1T-VS2 / r²SCAN / magnetic moment per atom 0.33 Bohr magnetons per atom
ordered AlSb0.625As0.375 (R3) / PBEsol / volume 24.2 Å³ per atom
BaSrCdSb2 (Cmc21) / HISS / conduction-band effective mass 0.27 m₀
ordered W0.5Mo0.5PtAl2 (Pmmm) / HSEsol / density of states within about 0.2 eV of the Fermi energy 0.388 states/eV per atom
ordered PbS0.6Se0.4 (R-3m), uniaxial [0001] strain of -4.5% / SevenNet-l3i5 (machine-learned potential) (remark: without LO-TO splitting) / highest optical phonon frequency at Γ 221 1/cm
In3GaAl2N6 (P3m1), biaxially strained by -2.4% in the (0001) plane / r2SCAN+D3(BJ)-ATM / calculated min. direct gap 0.678 eV
AgTl3P2Se2 (P-4m2) / LDA / volume 27.0 Å³ per atom
BaZn3Ga (I4mm) / r2SCAN+D3(BJ) / formation energy from the elements -0.28 eV per atom